DFT results

B2H6 on an unpassivated Ge(100) wafer surface, p(2×2) with buckled dimers, molecular adsorption, coverage 0.78 nm⁻²
functional: r2SCAN+rVV10
remark: at best metastable, as a reacted form is lower in r2SCAN+rVV10
shortest bond from adsorbate H to surface Ge: 2.10 Å
largest change in B-H bond length on adsorption: 0.028 Å